crystal  space group  case  functional  result
Ru2CuAl  P4/mmm  -  RPA@r2SCAN  ΔE_f -0.1 eV/atom
Co2PdCu2  C2/m, monoclinic  spin spiral, turn angle 120°  PBEsol  mean nearest-neighbor separation 2.467 Å